Computed values

SrCu2Al9 [P6/mmm]
functional: HSE06
bulk modulus B: 71 GPa

AgZn2GaSe4 [I-42m], uniaxial [110] strain of -1.2%
functional: PET-OMat-S+D3(BJ) (machine-learned potential)
frequency of the lowest Γ-point optical mode (negative values denote imaginary frequencies): 34.64 cm⁻¹

YIrZn [Cmcm]
functional: PBEsol
formation energy per atom: -0.65 eV/atom

wurtzite BP, uniaxial [0001] strain of -1.6%
functional: PBEsol
frequency of the lowest Γ-point optical mode (negative values denote imaginary frequencies): 204.0 cm⁻¹
κl,avg (300 K): 483.0 W m-1 K-1
lattice thermal conductivity perpendicular to the c axis at room temperature: 506.8 W m-1 K-1
phonon thermal conductivity along the c-axis at room temperature: 435.3 W m-1 K-1
isotopically pure lattice thermal conductivity κ_pure at room temperature, averaged over x, y and z: 529.6 W m-1 K-1
lab value: unstrained BP (F-43m): thermal conductivity 490 W/(m K); unstrained BP (cubic, F-43m): thermal conductivity 500 W/(m K) (298 K)